r²SCAN + SOC gives CrMn6Co5 [Cmmm] a magneto-crystalline anisotropy energy density K_MCA of 0.053 MJ/m³, a magnetic anisotropy ΔE of 0.0039 meV per magnetic atom, a magnetic anisotropy field H_K of 0.077 T, a hardness parameter κ of 0.15 and an upper bound on (BH)_max of 102 kJ/m³.

r²SCAN + SOC gives Mn9Au31 [P4/m] a magneto-crystalline anisotropy energy density K_MCA of 0.21 MJ/m³ and a magnetic anisotropy ΔE of 0.098 meV per magnetic atom.

r²SCAN + SOC gives Fe2As3 [R-3c] a magneto-crystalline anisotropy energy density K_MCA of -0.75 MJ/m³ and a magnetic anisotropy ΔE of -0.19 meV per magnetic atom.

r²SCAN + SOC gives Ti2CrPd9 [P4/mmm] a magneto-crystalline anisotropy energy density K_MCA of 0.10 MJ/m³ and a magnetic anisotropy ΔE of 0.12 meV per magnetic atom.

r²SCAN + SOC gives Cr2CoPd9 [P4/mmm] a magneto-crystalline anisotropy energy density K_MCA of -0.31 MJ/m³ and a magnetic anisotropy ΔE of -0.11 meV per magnetic atom.

r²SCAN + SOC gives Cu4CrS4 [I-42m] a magneto-crystalline anisotropy energy density K_MCA of 0.060 MJ/m³ and a magnetic anisotropy ΔE of 0.057 meV per magnetic atom.

r²SCAN + SOC gives YMnCo3B [P6/mmm] a magneto-crystalline anisotropy energy density K_MCA of -0.65 MJ/m³ and a magnetic anisotropy ΔE of -0.079 meV per magnetic atom.

r²SCAN + SOC predicts that TiNiPd6 [P4/mmm] has a magneto-crystalline anisotropy energy density K_MCA of -0.18 MJ/m³ and a magnetic anisotropy ΔE of -0.13 meV per magnetic atom.

r²SCAN + SOC gives V6CrFe [Cmmm] a magneto-crystalline anisotropy energy density K_MCA of 0.045 MJ/m³ and a magnetic anisotropy ΔE of 0.0072 meV per magnetic atom.

r²SCAN + SOC predicts that Ba2LaFe3O8 [P4/mmm] has a magneto-crystalline anisotropy energy density K_MCA of -0.63 MJ/m³ and a magnetic anisotropy ΔE of -0.25 meV per magnetic atom.

r²SCAN + SOC gives Co2RuInC [P4/mmm] a magneto-crystalline anisotropy energy density K_MCA of -1.89 MJ/m³ and a magnetic anisotropy ΔE of -0.36 meV per magnetic atom.

r²SCAN + SOC predicts that CaFeRuB2 [I-4m2] has a magneto-crystalline anisotropy energy density K_MCA of 0.22 MJ/m³, a magnetic anisotropy ΔE of 0.099 meV per magnetic atom, a magnetic anisotropy field H_K of 1.7 T, a hardness parameter κ of 1.65 and an upper bound on (BH)_max of 20 kJ/m³.